Calculated properties

| crystal | symmetry | case | method | remark | result |
|---|---|---|---|---|---|
| Ba1 Ca1 Mg1 | P4/nmm, #129 | - | PBEsol | without LO-TO splitting | highest optical phonon frequency at Γ 187 cm^-1 |
| Ag1 Au2 Cu1 In8 | I4/mmm, #139 | - | BEEF-vdW | - | heat of formation -0.08 eV/atom |
| corundum vanadium sesquioxide | - | +1% equibiaxial strain in (11-20) | r2SCAN | doubtful | lowest optical phonon frequency at Γ (imaginary shown as negative) 163.3 cm^-1 |
| cubic zirconium carbide | - | - | HISS+SOC | - | computed band gap 0.00 eV |
| Ba1 Si3 Zn1 | I-4m2, #119 | - | r2SCAN+D4+SOC | - | heat of formation -0.18 eV/atom |
| Ru3Ga | Fm-3m | - | r2SCAN-L | - | cell volume per atom 14.1 Å^3/atom |
| Be1 Bi2 Cs4 | R-3m, #166 | - | PBEsol | - | lowest optical phonon frequency at Γ (imaginary shown as negative) 20.22 cm^-1 |
| Ca5 La4 Mg1 | P2/m, #10 | - | r2SCAN | - | B0 21 GPa |